{"formula": "VFeCoSi", "sg": "#216", "xc": "DFT (LDA)", "DOS within ~0.2 eV of EF [states/eV per atom]": 0.657, "⟨vF⟩ [10⁵ m/s]": 1.862, "spin polarization around the Fermi energy [%]": 74.07, "largest atomic spin magnetic moment [μ_B]": 0.966}
{"formula": "Nb₄Pt", "sg": "#69", "xc": "DFT-HSE06", "remark": "without LO-TO splitting", "ω_max(Γ) [cm^-1]": 211}
{"formula": "BaSr₃Ca₂S₆", "sg": "#8", "xc": "DFT-PBEsol", "isotropic aggregate VP [km s⁻¹]": 5.262, "polycrystalline transverse sound velocity [km s⁻¹]": 3.076, "Debye temperature from elastic constants [K]": 343.0}
{"formula": "Ti₂TaSi₆", "sg": "#21", "xc": "DFT-PBEsol", "DOS within ~0.2 eV of EF [states/eV per atom]": 0.298, "arithmetic mean of the Voigt and Reuss shear moduli [GPa]": 140.9, "E_VRH [GPa]": 331.0, "ν_VRH": 0.174, "isotropic aggregate VP [km s⁻¹]": 7.795, "polycrystalline transverse sound velocity [km s⁻¹]": 4.896}
{"formula": "Sr₂BiSbO₆", "sg": "#148", "case": "under an applied pressure of 8 GPa", "xc": "r²SCAN+SOC", "cell volume per atom [Å3/atom]": 14.0}
{"formula": "InBiTa₂O₈", "sg": "#2", "case": "+0.8% (001) biaxial strain", "xc": "DFT-PBEsol", "cell volume per atom [Å3/atom]": 12.8}
{"formula": "ordered InTe₀.₂₅Se₀.₅S₀.₂₅", "sg": "#6", "xc": "HSE06+D3(BJ)", "remark": "without LO-TO splitting", "ω_max(Γ) [cm^-1]": 295}
{"formula": "tantalum phosphide", "sg": "#189", "xc": "optB86b-vdW", "DOS within ~0.2 eV of EF [states/eV per atom]": 0.406}
{"formula": "CaRhZn₂", "sg": "#160", "xc": "r²SCAN+SOC", "DOS within ~0.2 eV of EF [states/eV per atom]": 0.471, "⟨vF⟩ [10⁵ m/s]": 4.720}
{"formula": "Sr₄SbCl₅", "sg": "#71", "xc": "optB86b-vdW", "remark": "doubtful", "hole effective mass mh* harmonically averaged over directions [m_0]": 0.523}
{"formula": "Sn₂Ge₃C", "sg": "#156", "xc": "HISS", "cell volume per atom [Å3/atom]": 21.9}
{"formula": "SrPdSb", "sg": "#187", "case": "uniaxial strain ε = +1% along [11̄00]", "xc": "DFT-r2SCAN", "DOS within ~0.2 eV of EF [states/eV per atom]": 0.507, "⟨vF⟩ [10⁵ m/s]": 6.063, "ΔE vs. the undeformed cell [meV/atom]": 0.658, "uniaxial normal stress (compression negative) [GPa]": 0.832}
{"formula": "LuTi2Co3", "sg": "P4/mmm", "xc": "DFT-PBEsol", "remark": "doubtful: the cells may be in different spin or electronic states, so their differences needn't come from the stated change", "highest Γ-point phonon frequency of the simulation cell [cm^-1]": 299.1}
{"formula": "BeHg₂STe₂", "sg": "#156", "xc": "DFT-HSE06", "remark": "doubtful: it includes the strain energy of another functional's geometry", "formation energy per atom [eV atom⁻¹]": -0.17}
{"formula": "MnIr₂", "sg": "#65", "case": "uniaxial strain ε = +2.4% along [010]", "xc": "SevenNet-l3i5 (machine-learned potential)", "ΔE vs. the undeformed cell [meV/atom]": 6.114, "uniaxial normal stress (compression negative) [GPa]": 6.187}
{"formula": "ordered Cd₀.₇₅Mg₀.₂₅S₀.₇₅Se₀.₂₅", "sg": "#160", "xc": "DFT-r2SCAN", "remark": "without LO-TO splitting", "ω_max(Γ) [cm^-1]": 327}